First-principles data

cyclo[C(CH2CH2)CHCHCHCH]_ad + O_ad → cyclo[C(CHCH2)CHCHCHCH]_ad + OH_ad on the (110) surface of Mo by optB88-vdW//rev-vdW-DF2 (remark: not checked against measurements) -> reaction energy at infinite separation of the adsorbed species 0.28 eV
amorphous Al2O3 with 7.2 OH per nm², reaction benzotriazole → C6H4N3* + H* (by N-H scission), 1.11 nm² cell by rev-vdW-DF2//r²SCAN+rVV10 (remark: not checked against measurements; one patch of a glass that a learned potential made; other bonds change too; the slab has a lower form) -> reaction energy from the separated reactants to the adsorbed products -0.81 eV
splitting of chemisorbed SiH3F into adsorbed SiH2F and a hydrogen adatom on Si-terminated MoSi2(112) with the tetragonal structure by RPBE//rev-vdW-DF2 (remark: not checked against measurements) -> reaction energy at infinite separation of the adsorbed species -1.06 eV
otherwise H-terminated 4H-SiC(0001), reaction SiH3* → SiH2* + H* (decomposition of an adsorbed fragment; the group's H moves to a surface Si atom that is two bonds from its site) at two neighbouring top atoms (Si-SiH3 and bare Si), 0.98 nm² surface cell by HSE06-D3(BJ)//r²SCAN+rVV10 with a CCSD(T) cluster correction (remark: not checked against measurements) -> E_rxn -0.21 eV
the reaction CHCO* → CH* + CO* on Ru(10-15) by RPBE//rev-vdW-DF2 (remark: not checked against measurements) -> reaction energy at infinite separation of the adsorbed species -0.68 eV
surface reaction AlHF2_ads → AlF2_ads + H_ads on single-crystal W(110) by optB88-vdW//rev-vdW-DF2 (remark: this method puts whole depositions too far uphill) -> reaction energy at infinite separation of the adsorbed species -0.02 eV
the reaction CH3CHC(O)CHCHC* + O* → CH2CHC(O)CHCHC* + OH* on Rh(211) by rev-vdW-DF2 (remark: not checked against measurements) -> reaction energy at infinite separation of the adsorbed species -0.50 eV
the reaction CH2CH* → CH2C* + H* on Al/Co-terminated CoAl(110) by rev-vdW-DF2 (remark: not checked against measurements) -> reaction energy at infinite separation of the adsorbed species -0.51 eV
the reaction SiHOH* → SiOH* + H* on Si-terminated Mo3Si(110) by RPBE//rev-vdW-DF2 (remark: not checked against measurements) -> reaction energy at infinite separation of the adsorbed species 0.33 eV
HCHO_ad → CH2_ad + O_ad on δ-Ni2Si (100) (Ni-terminated, axes b < a < c) by RPBE//rev-vdW-DF2 (remark: not checked against measurements) -> reaction energy at infinite separation of the adsorbed species -0.49 eV
CH3C(O)NCH* + O* → CH3C(O)NC* + OH* on Co(0001) by optB88-vdW//rev-vdW-DF2 (remark: not checked against measurements) -> reaction energy at infinite separation of the adsorbed species 0.00 eV
amorphous Ta2O5 film surface with an areal OH density of 4.7/nm², reaction O-H* + Ru(EtCp)(dmpd) → O-Ru(EtCp)* + Hdmpd (Ru(EtCp)(dmpd) = (2,4-dimethylpentadienyl)(ethylcyclopentadienyl)ruthenium), 1.27 nm² supercell by rev-vdW-DF2//r²SCAN+rVV10 (remark: not checked against measurements; one patch of a glass that a learned potential made; the slab has a lower form) -> reaction energy from the separated reactants to the adsorbed products -0.73 eV, ΔEr for non-interacting reactants going to non-interacting products 1.12 eV, ΔE, separated reactants → separated products, annealed surface 0.26 eV, gaseous product desorption energy 1.85 eV
amorphous HfO2 with 6.7 OH per nm², reaction [C6H6N]* + Hf(MeCp)2Me2 → Me* + [C6H6N]Hf(MeCp)2Me (Hf(MeCp)2Me2 = dimethylbis(methylcyclopentadienyl)hafnium) at a full inhibitor layer of aniline (bound by aniline + OH* → C6H6N* + H2O; 4.2 per nm²), less one molecule per cell,, 1.19 nm² cell by rev-vdW-DF2//r²SCAN+rVV10 (remark: not checked against measurements; one patch of a glass that a learned potential made) -> reaction energy from the separated reactants to the adsorbed products -0.41 eV, ΔEr for non-interacting reactants going to non-interacting products 0.64 eV
the reaction Si(CH3)2(N(C(CH3)(NCH3))(CH3))* → Me-amd* + Si(CH3)2* on Ir(111), Me-amd: N,N'-dimethylacetamidinate by optB88-vdW//rev-vdW-DF2 (remark: not checked against measurements) -> reaction energy at infinite separation of the adsorbed species -0.37 eV
methylated amorphous SiO2 (a model of SiOCH), with 2.8 Si-CH3 and 1.4 OH per nm², reaction OH* + aniline → NHPh* + H2O, 1.45 nm² cell by r²SCAN+rVV10 (remark: not checked against measurements; one patch of a glass that a learned potential made; the slab may have a lower form) -> reaction energy from the separated reactants to the adsorbed products -0.21 eV, ΔEr for non-interacting reactants going to non-interacting products 0.24 eV, gaseous product desorption energy 0.45 eV
clean TiN (100) facet, reaction RuCp2 → C10H9Ru* + H* (by C-H scission, with the H going to the surface's N; RuCp2 = bis(cyclopentadienyl)ruthenium) at a full inhibitor layer of butanethiol (bound by BuSH → C4H9S* + ½ H2; 5.6 per nm²), less one molecule per cell,, 1.78 nm² supercell by optB88-vdW//r²SCAN+rVV10 (remark: not checked against measurements; other bonds change too; the reference layer relaxed to a lower form) -> reaction energy from the separated reactants to the adsorbed products 2.39 eV